## low-density amorphous InGaZnO4 (4.75 g/cm³), O atom (bonded to 2 In and 2 Zn; 3.46 Å from the defect) at interstitial H (charge +1; as a hydroxyl; nearest metals Zn at 2.4 Å, Ga at 2.5 Å, Ga at 2.6 Å, In at 2.8 Å and In at 3.0 Å)
LAK on r2SCAN geometries results
remark: such values missed their lab check; a learned potential made the glass; includes a lasting rearrangement of the glass
¹⁷O quadrupolar coupling constant C_Q: 2.06 MHz